## thermal ALD, film: CoSi2, starting surface: CoSi2(111), Si-terminated, pulse sequence: Co2(CO)8, SiH3CH3, doses: 10 Pa for 2 s then 100 Pa for 10 s, with 5 s purges
a mean-field microkinetic model on rev-vdW-DF2 (worse than guessing on published processes) results
remark: this model missed its lab check; growth from the precursor alone may be false; the model has no sink for the precursor's carbon, so any that stays limits growth; saturation is unsure, as dense layers rebuild the surface; no growth of CoSi2, with solid C favoured; that may be false, as this functional puts deposition too far uphill
net Co growth per cycle (200 °C): 0.0079 atoms/nm²

## interstitial F in amorphous Ga-Zn-O with an Ga/Zn atomic ratio of 1/2, averaged across sites
HSE06 results
remark: a learned potential made the glass; not checked against measurements; a lower hop is often missed; one hop doesn't show how mobile it is
lowest single-hop barrier (charge -1, F moves to another place): 0.88 eV

## reaction 9/2 [Cu(Me-amd)]2(g) + 9 [Al(CH3)2Cl]2(g) → Cu9Al4(s) + 9 Al(Me-amd)Cl2(g) + 5 Al(CH3)3(g) + 21 CH3(g), Me-amd: N,N'-dimethylacetamidinate
CCSD(T) with measured sublimation enthalpies and rev-vdW-DF2's formation energy of the solid results
reaction enthalpy at 298 K: 30.37 eV

## bare anatase TiO2(101), C atom (bonded to H, C and S; one of 2 alike) of intact adsorbed thiophene, coverage 0.86 per nm²
HSE06 ΔSCF on r2SCAN+rVV10 geometries results
remark: not checked against measurements
core-level C 1s binding-energy shift (relative to C bonded to H, C and S in gaseous thiophene): -0.45 eV

## cubic AlNb3 (space group Pm-3n, #223), freestanding 0.72 nm (100) film, 5-layer slab, Al/Nb-terminated on both sides
r2SCAN results
remark: not checked against measurements; magnetic here, unlike the bulk, perhaps spuriously
excess energy over the bulk crystal (0 K, surplus atoms referred to Al metal): 0.606 eV/atom
excess energy per nominal surface area (0 K, surplus atoms referred to Al metal): 1.97 J/m²

## bare β-Si3N4(0001), etch step CHF3(g) → CHF (on 1 N) + 2 F (each on 1 Si), with the surface's Si-N parted, and Si-N and Si-N formed (CHF3 breaking its C-F bond), 1.50 nm² cell
r2SCAN+rVV10 results
remark: not checked against measurements; the surface is metastable, as it has a lower form
reaction energy (from the separated reactants to the product): -5.60 eV

## CH3F adsorbed on Si-terminated HfSi(210) (axes b < c < a)
detailed balance with unit sticking on rev-vdW-DF2 results
remark: this method missed its lab check on binding energies
log10 of the desorption rate constant in s⁻¹ (200 °C): 9.2
log10 of the desorption rate constant in s⁻¹ (300 °C): 10.1
log10 of the desorption rate constant in s⁻¹ (400 °C): 10.8

## bare monoclinic HfO2(-111), one impact of a neutral 25 eV Br atom, incident along the normal, aimed at a point 0.1 Å from the highest Hf atom, on a line that passes 1.69 Å from O at the top and 0.10 Å from Hf 0.9 Å below the top, slab at 0 K, depths below the host's highest atom, negative above it
r2SCAN molecular dynamics results
remark: the total energy wasn't well conserved; one trajectory, not a mean
kinetic energy of the slab (at 1.2 fs): 0.00 eV
kinetic energy of the slab (at 9.2 fs): 0.00 eV
kinetic energy of the slab (at 17.3 fs): 0.01 eV
kinetic energy of the slab (at 25.3 fs): 0.05 eV
kinetic energy of the slab (at 33.5 fs): 0.23 eV
kinetic energy of the slab (at 42.8 fs): 5.77 eV

## gaseous ZrCl3(NiPr2), name: trichloro(diisopropylamido)zirconium
ωB97M-V//ωB97X-D3(BJ) results
Zr 4d share of the extra electron's orbital in the relaxed anion: 74 %
Cl 3p share of the extra electron's orbital in the relaxed anion: 10 %
Zr 5s share of the extra electron's orbital in the relaxed anion: 8 %
share of the extra electron's orbital in the relaxed anion that lies outside the free atoms' occupied shells: 6 %
root-mean-square radius of the extra electron's orbital in the relaxed anion: 1.7 Å

## O vacancy with added OH near the interface of nitrided SiO2 on the polar faces of 4H-SiC, nitrided SiO2/4H-SiC(0001) Si-face interface 1, 0.9 Å into the amorphous SiO2
r2SCAN results
remark: one site in one model; this method missed its lab check
O-H bond length (charge state +1): 0.977 Å
harmonic O-H stretch wavenumber (charge state +1): 3581 cm-1
anharmonic O-H stretch wavenumber (charge state +1): 3389 cm-1
harmonic O-D stretch wavenumber (charge state +1): 2607 cm-1
anharmonic O-D stretch wavenumber (charge state +1): 2505 cm-1

## a free-standing (101) film of 6 cation layers cut from tetragonal (P42/nmc) ZrO2, indexed on a 3.6 × 3.6 × 5.2 Å cell, with 2 H2O taken up on each face, doped with 1 Ti for Zr per 45 Å² cell, dopants in the outermost cation layer
r2SCAN+rVV10 results
remark: not checked against measurements
mean effective coordination number of Ti: 5.7
mean bond length of Ti: 1.957 Å
mean Bader charge of Ti: 2.35 e
mean change in the bond vectors far from the dopants: 0.00 Å

## zinc-blende InP, selenium at the phosphorus position paired with the hydrogen interstitial, charge 0, C3v symmetry, local vibrational mode: the 2nd highest of 2 found about its light atoms, a bend or wag of H across its bond to In, 2-fold degenerate
r2SCAN results
share of the mode's kinetic energy (on the defect's H): 0.97

## bare Si(100), with buckled dimers (p(2×2)), reaction SiH(NMe2)3 → SiH(NMe2)2* + NMe2* (dissociative adsorption), 1.18 nm² cell
rev-vdW-DF2//r2SCAN+rVV10 results
remark: not checked against measurements
adsorption energy before reaction (negative if bound): -2.04 eV
reaction energy (from the separated reactants to the product, at the best site found): -3.00 eV

## polar orthorhombic (Pca21) HfO2 with Ca on 6.25% of the cation sites and Nb on 12.5% of the cation sites, stress-free, one quasi-random Hf26Nb4Ca2O64 cell, uniform polarization reversal with oxygen crossing the cation planes, through Pbcm
r2SCAN results
remark: not checked against measurements
switching barrier: 158.7 meV per formula unit
energy of the reversed state relative to the start, with the dopants left in place: 2.6 meV per formula unit
spontaneous polarization (half the charge switched along c): 70.9 μC/cm²

## interstitial H in amorphous InGaZnO4 of low density (5.24 g/cm³)
HSE06 (relaxed in HSE06) + transition-state theory with r2SCAN prefactors results
remark: a learned potential made the glass; the activation energy is too high, to judge by measurements
standard deviation over samples of the activation energy of the defect's diffusivity (charge +1, 100 to 400 °C): 0.17 eV

## Si0.5Ge0.5(100)-(2×1):H, one H per dimer atom, with an added O areal density of 1.6 nm⁻², recoil ejection of SiO2 from the surface, kick along the outward normal to the group SiO2 as a whole with ligands that it shared with its neighbours, which has 1 Si-Si, 1 Si-Ge and 2 O-Si bonds to the surface and whose Si lies 2.70 Å below the highest atom, 1.22 nm² cell at 0 K, one trajectory after a recoil of 13.35 eV
r2SCAN molecular dynamics results
angle of its flight from the normal (as the SiO comes clear): 46 degrees
kinetic energy of its lateral motion (as the SiO comes clear): 0.54 eV
kinetic energy of its rotation and vibration (as the SiO comes clear): 0.19 eV
kinetic energy of the slab (as the SiO comes clear): 1.95 eV
largest displacement in the slab (as the SiO comes clear): 1.30 Å

## surface step SiH4* + Cl* → SiH3* + HCl* on an Mo(321) slab carrying 7.2 preadsorbed Cl atoms per nm², cell cross-section 1.11 nm^2
optB88-vdW//rev-vdW-DF2 results
remark: the same calculation in rev-vdW-DF2 missed its lab check on clean surfaces' barriers; an adsorbed state may be short-lived; it may split as it lands; the barrier may be far too high, as the path may not begin at the reactant's lowest pose; the layer rearranges into a higher form than its reference, and a lower one may exist; the path's real top is probably higher; a lower path, on which other bonds change too, may exist; only an estimate, as no saddle converged
activation barrier from the separately adsorbed reactants: 3.18 eV

## defect complex of an oxygen vacancy and an added hydrogen atom near the a-La2O3/a-SiO2 heterointerface, a-SiO2 side of interface 1, d = 6.0 Å
HISS results
remark: one site in one model; includes a wider rearrangement of the stack; not checked against measurements
binding energy (positive if bound) relative to a free H atom (charge +1 before and after): 4.31 eV
binding energy (positive if bound) relative to a free H atom (charge -1 before and after): 4.44 eV
binding energy (positive if bound) relative to a free H atom (Fermi level at mid-gap of amorphous La2O3): 1.98 eV
binding energy (positive if bound) relative to a free H atom (Fermi level at the CBM of amorphous La2O3): 2.88 eV

## amorphous gallium zinc oxide with an atomic Ga:Zn ratio of 1:1, Ga atom (bonded to 4 O; 3.44 Å from the defect) at an O vacancy (charge 0; the missing O was bonded to 1 Ga and 2 Zn; nearest metals Zn at 1.4 Å, Ga at 1.7 Å, Zn at 1.9 Å, Ga at 3.1 Å and Ga at 3.4 Å)
HSE06 on r2SCAN geometries results
remark: such values missed their lab check; a learned potential made the glass
quadrupole coupling C_Q of ⁷¹Ga: 9.4 MHz

## first transition state in the aqueous cleavage of the Si-C bond of Si(OH)3-CH2F (a cluster model of a low-k film, as made or after a plasma) by OH⁻, 3 further explicit waters, etchant at 1 mol/L, associative path; at this point: Si-O forms
B3LYP-D4/C-PCM results
Si-C distance (bond to the leaving group): 1.893 Å
magnitude of the imaginary frequency: 163 cm-1
Si-O distance (forming bond): 2.386 Å
angle between the forming bond and the bond to the leaving group: 78 degrees

## cubic AsB, titanium at the boron position, charge state -1, 2 unpaired electrons, off-site Ti resembling a vacancy-interstitial pair
r2SCAN results
displacement of Ti from the lattice site: 1.93 Å

## amorphous GeSe, one N2 molecule, at one cell's bottleneck, in a ring of 9 Ge and 6 Se atoms, centred 2.09 Å from the nearest atom of the undisturbed glass, closest contact N to Ge 2.50 Å
PBE0-D3(BJ) on r2SCAN+rVV10 geometries results
remark: not checked against measurements; a learned potential made the glass; a lower path may be missing; the top is approximate, as no saddle converged
barrier to permeation (highest point of the easiest path through the glass, relative to the free gas): 1.86 eV
barrier to diffusion (highest point of the easiest path through the glass, relative to the lowest site): 1.61 eV

## GeS2 with an amorphous structure, reaction Ge-S + HBr → Ge-Br + H-S of one molecule with one Ge-S bond, one scissile bond of 2.21 Å selected for a low-lying transition state, with 4 S around the target Ge and 2 Ge around the leaving S, whose other bond is at 99° to it
r2SCAN+rVV10 results
remark: a learned potential made the glass
zero-point correction to the energy of the molecule beside the bond before it reacts (relative to the free gas and the empty glass): 0.03 eV

## gas-phase reaction AlMeCl2(NMe3) → AlMeCl2 + NMe3
ωB97M-V//PBE0-D3(BJ) results
remark: this method missed its lab check
Gibbs energy of reaction at 700 K and 1 bar: 30 kJ/mol